First-principles data

Calculations on the reaction Zn-O-H* + ZrCl4 → Zn-O-ZrCl3* + HCl (next cycle's ligand exchange; following O-H* + ZnMe2 → O-ZnMe* + CH4 and then O-ZnMe* + H2O → O-Zn(OH)* + CH4; the grafted Zn is bonded to one O and one OH of the surface) on α-cristobalite SiO$_{2}$(101) at a hydroxyl coverage of 4.9 nm⁻² (one OH per silanol Si) (1.63 nm² cell) with RPBE//r2SCAN+rVV10 (remark: not checked against measurements) yield an adsorption energy before reaction (negative if bound) of -0.49 eV, a reaction energy (from the separated reactants to the separated products) of 0.00 eV, a reaction energy (from the separated reactants to the separated products, at the best site found) of 0.31 eV, a reaction energy (from the separated reactants to the adsorbed products, before desorption) of 0.06 eV and a desorption energy of the gaseous product of -0.06 eV.